Calculated properties

(210) twinning interface in monoclinic ZrO2
functional: PBEsol
remark: not checked against measurements
γGB: 1.603 J m-2

low-cristobalite SiO2 (101) facet terminated by single silanols at 4.9/nm², O atom (in BClHO; bonded to H and B; accepting an H bond from O, donating an H bond to O) of the adsorbed product of the step O-BCl2* + H2O → O-BCl(OH)* + HCl (earlier: BCl3 binds at O-H and loses Cl as HCl), surface concentration Γ = 0.61 nm⁻²
functional: PBEsol ΔSCF on r2SCAN+rVV10 geometries
remark: not checked against measurements; the product may have lower forms
O 1s CLS relative to O coordinated to 2 H in an isolated H2O molecule: -1.15 eV